Simulation summary

[HSE06 (relaxed in HSE06)] oxygen vacancy in 5:1:3 amorphous In-Ga-Zn oxide (In:Ga:Zn cation ratio), average over sites, Fermi energy at the conduction band bottom, with respect to ½O₂ (remark: a learned potential made the glass; not checked against measurements): E_f (q = +2) = 2.62 eV
[HSE06 (relaxed in HSE06)] O-site F dopant in amorphous InGaZnO (In/Ga/Zn = 4/2/3), O site, bond lengths before defect formation: 1.80 Å to Ga, 1.89 Å to Zn, 2.14 Å to In, ε_F at CBM, vs. ½F₂ and ½O₂ (remark: a learned potential made the glass; not checked against measurements; one site in one model; the ion has left its site, so it's more like an interstitial near a neutral vacancy): E_f (q = -1) = 0.65 eV
[DD-PBE0] F on O's site in amorphous In-Ga oxide (In:Ga = 1:1), at an O site originally bonded to Ga at 1.84 Å, Ga at 1.86 Å, In at 2.08 Å, Fermi level at the conduction band minimum, against ½F2 and ½O2 (remark: a learned potential made the glass; not checked against measurements; one site in one model): E_f (q = +1) = -0.44 eV
[rev-vdW-DF2] CH₂ adsorbate on TaSi₂(101̄2), Si-terminated (remark: this method missed its lab check; the surface itself rearranges): formation energy w.r.t. CH₄(g) + H₂(g) = 0.53 eV
[r2SCAN+rVV10//rev-vdW-DF2] SiH₂CH₂CHCH₂/IrSi(011), Si-terminated, axes b < a < c (remark: the same calculation in rev-vdW-DF2 missed its lab check): energy of formation from CH₄(g), SiH₄(g) and H₂(g) = 0.46 eV
[DD-PBE0] substitutional Cl at the O site in low-density amorphous InGaZnO₄ (ρ = 5.24 g/cm³), mean over sites, E_F = E_c, versus ½Cl₂ and ½O₂ (remark: a learned potential made the glass; not checked against measurements): E_f (q = +1) = 2.09 eV
[DFT-HSE06] O-vacancy defect near the interface of an amorphous Al₂O₃ film on amorphous SiO₂, distance to interface 2 = 3.0 Å, in a-SiO₂, Si coordination number 2, E_F − E_VBM(a-Al₂O₃) = 0, μ from the O₂ molecule (remark: one site in one model; not checked against measurements): E_f (q = +1) = 3.28 eV, E_f (q = 0) = 5.45 eV
[optB88-vdW//rev-vdW-DF2] adsorbed Ta(CH₃C(CH₂)(CH₃)N) fragment on the Al-terminated (110) facet of Al₃Ta (remark: the same calculation in rev-vdW-DF2 missed its lab check): E_form using solid Ta and CH₄, NH₃ and H₂ gases as references = 3.35 eV
[optB88-vdW//rev-vdW-DF2] RhCl on Rh(211) with 3.7 preadsorbed Cl atoms per nm², cell cross-section 1.07 nm^2 (remark: the same calculation in rev-vdW-DF2 missed its lab check on clean surfaces): formation energy relative to Rh(s), HCl(g) and H₂(g) = -0.86 eV, change in adsorption energy relative to the clean surface (positive = weaker binding) = 0.34 eV
[rev-vdW-DF2] CH₃CH₂C/t-MoSi₂(112) (Si-terminated) (remark: this method missed its lab check): formation energy w.r.t. CH₄(g) + H₂(g) = 1.90 eV
[HISS] O-site N dopant in amorphous InGaZnO (In/Ga/Zn = 10/1/1), at an O site originally bonded to In at 2.08 Å, Zn at 2.09 Å, In at 2.11 Å, In at 2.52 Å, Fermi level at the conduction band minimum, against ½N2 and ½O2 (remark: a learned potential made the glass; not checked against measurements, and a related check on crystals missed; one site in one model; may include the glass's own relaxation): E_f (q = +1) = 5.89 eV, E_f (q = -1) = 4.11 eV
[DD-PBE0] substitutional N on the O site in amorphous In-Zn-O (In:Zn = 1:3), O site, host d(O–Zn) = 1.98, 2.03, 2.04 Å and d(O–In) = 2.06 Å, E_F = E_CBM, μ = ½E(N₂) and ½E(O₂) (remark: a learned potential made the glass; not checked against measurements, and a related check on crystals missed; one site in one model): E_f (q = +1) = 5.59 eV, E_f (q = -1) = 3.92 eV
[HISS] interstitial H near the interface of amorphous Al2O3 on amorphous InGaZnO4, 0.4 Å into the amorphous InGaZnO4 from interface 2, bonded to 1 O at charge +1, bonded to 1 In at charge -1, Fermi level at the VBM of amorphous InGaZnO4, against H2 molecules (remark: one site in one model; its depth differs with its charge; not checked against measurements): E_f (q = -1) = 4.21 eV
[RPBE//rev-vdW-DF2] ring fragment cyclo[C(C(CH₃)₂)CHCHC(CH₃)CHCH] adsorbed on the Ru(101̄1) facet (remark: the same calculation in rev-vdW-DF2 missed its lab check): formation energy w.r.t. CH₄(g) + H₂(g) = 9.68 eV
[RPBE//rev-vdW-DF2] cyclo[C(CH3)(SiI2)CHCHCHCH] adsorbed on Sc/Si-terminated ScSi(010) (axes c < a < b) (remark: the same calculation in rev-vdW-DF2 missed its lab check; a pose with a barely broken bond is lower; some starts fell apart, so it may be short-lived): formation energy referenced to gas-phase CH₄, SiH₄, HI and H₂ = 5.45 eV
[DFT-HSE06] H interstitial close to the Si(001)/Si₃N₄ interface, 0.2 Å into the Si from interface 2, bonded to 1 N at charge +1, bonded to 1 Si at charge -1, Fermi level at the VBM of Si, against H2 molecules (remark: one site in one model; includes a wider rearrangement of the stack; not checked against measurements): E_f (q = 0) = 1.92 eV, E_f (q = -1) = 1.92 eV
[r2SCAN+rVV10//rev-vdW-DF2] CCHCC adsorbed on the W(110) surface (remark: the same calculation in rev-vdW-DF2 missed its lab check): formation energy w.r.t. CH₄(g) + H₂(g) = 3.60 eV
[optB88-vdW//rev-vdW-DF2] atomic C adsorbed on Al/Sc-terminated Al3Sc(111) precovered with 13.8 N per nm², 1.16 nm² cell (remark: the same calculation in rev-vdW-DF2 missed its lab check on clean surfaces; the surface itself rearranges; the layer rearranges into a higher form than its reference, and a lower one may exist; an adsorbed atom has sunk below the surface; an adsorbed state may be short-lived; the layer has a lower arrangement that the search missed; the layer is metastable): formation energy w.r.t. CH₄(g) + H₂(g) = 2.56 eV, change in adsorption energy relative to the clean surface (positive = weaker binding) = 1.32 eV
[DFT-PBEsol] Mo self-adatom on the (321) face of BCC Mo, bulk-terminated surface (remark: not checked against measurements): E_form vs. bulk = 0.63 eV
[RPBE//rev-vdW-DF2] Mo(CH₃NCH₂)(N(CH₃)₂) on the Si-terminated Mo₅Si₃(110) surface (remark: the same calculation in rev-vdW-DF2 missed its lab check): E_form using solid Mo and CH₄, NH₃ and H₂ gases as references = 4.95 eV
[DD-PBE0] one added water molecule (whole or as two hydroxyls) in amorphous Ga-Zn oxide (Ga:Zn = 5:1), at a site beside a void where it rests at charge 0 as two hydroxyls, with O bonded to Ga at 1.93 Å, Ga at 2.10 Å, and O bonded to Ga at 1.90 Å, Ga at 1.97 Å, Fermi level at the conduction band minimum, against water vapour (remark: a learned potential made the glass; not checked against measurements, and a related check on crystals missed; without dispersion; one site in one model): E_f (q = 0) = 0.15 eV
[DFT-r2SCAN] O-site N dopant in amorphous InGaZnO (In/Ga/Zn = 2/3/1), mean over sites, E_F = E_c, versus ½N₂ and ½O₂ (remark: a learned potential made the glass; not checked against measurements, and a related check on crystals missed): E_f (q = +1) = 5.49 eV, E_f (q = -1) = 3.81 eV
[r2SCAN+rVV10//rev-vdW-DF2] Hf(HBr)(NH)Br adsorbate on the Hf/N-terminated HfN(100) facet (remark: the same calculation in rev-vdW-DF2 missed its lab check; the program warned about an electronic state): E_form using solid Hf and HBr, NH₃ and H₂ gases as references = -4.24 eV
[DFT-HSE06] interstitial O₂ in amorphous In-Zn-O (In:Zn = 1:5), at a site beside a void where it rests at charge 0 as a triplet O2 molecule, with O bonded to Zn at 2.27 Å, and O bonded to Zn at 2.34 Å, Zn at 2.50 Å, Fermi level at the conduction band minimum, against O2 gas (remark: a learned potential made the glass; not checked against measurements, and a related check on crystals missed; without dispersion; one site in one model): E_f (q = 0) = 1.63 eV, E_f (q = -1) = 0.36 eV, E_f (q = -2) = 0.11 eV
[DFT-HSE06] F_i defect in amorphous In-Zn oxide, cation ratio In:Zn = 1:1, fluoride site in the -1 state, F–cation distances 2.02 Å (In) and 2.05 Å (Zn), E_F at the CB edge, ref. ½F₂ (remark: a learned potential made the glass; not checked against measurements; one site in one model): E_f (q = -1) = -2.29 eV
[DD-PBE0] O-site N dopant in amorphous InGaZnO (In/Ga/Zn = 1/4/1), relative to half a molecule each of N₂ and O₂, electron chemical potential at the CBM, O site originally bonded to Ga at 1.83, 1.92 and 2.15 Å (remark: a learned potential made the glass; not checked against measurements, and a related check on crystals missed; one site in one model): E_f (q = -1) = 2.92 eV
[RPBE//rev-vdW-DF2] EtCp adsorbed on Ni/Si-terminated NiSi(010) (axes b < a < c) (remark: the same calculation in rev-vdW-DF2 missed its lab check): formation energy w.r.t. CH₄(g) + H₂(g) = 7.49 eV
[r2SCAN+rVV10//rev-vdW-DF2] atomic C adsorbed on Al/Ni-terminated NiAl(110) precovered with 4.3 CO per nm², cell cross-section 0.94 nm^2 (remark: the same calculation in rev-vdW-DF2 missed its lab check on clean surfaces): formation energy w.r.t. CH₄(g) + H₂(g) = 2.33 eV, change in adsorption energy relative to the clean surface (positive = weaker binding) = 0.25 eV
[r2SCAN+rVV10//rev-vdW-DF2] SiI(ads) on Si-terminated TiSi₂(111), C54 phase (remark: the same calculation in rev-vdW-DF2 missed its lab check): energy of formation from SiH₄(g), HI(g) and H₂(g) = -1.01 eV
[DFT-r2SCAN] O-vacancy defect near the interface of an amorphous SiO₂ film on amorphous InGaZnO₄, 4.3 Å into a-InGaZnO₄ from interface 2, 4 Zn neighbors, E_F = E_VBM(a-InGaZnO₄), O₂ molecule reference (remark: one site in one model; not checked against measurements): E_f (q = +1) = 3.00 eV
[HISS] O-site N dopant in amorphous InGaZnO (In/Ga/Zn = 3/2/1), for E_F at the conduction band minimum and ½N₂ and ½O₂ reservoirs, at the oxygen site formerly bound to gallium at 1.85 and 1.97 Å and indium at 2.25 and 2.63 Å (remark: a learned potential made the glass; not checked against measurements, and a related check on crystals missed; one site in one model; includes a lasting rearrangement of the glass): E_f (q = -1) = 3.12 eV
[optB88-vdW//rev-vdW-DF2] SiHCl adsorbate on NbSi₂(101̄2), Si-terminated (remark: the same calculation in rev-vdW-DF2 missed its lab check): energy of formation from SiH₄(g), HCl(g) and H₂(g) = -1.56 eV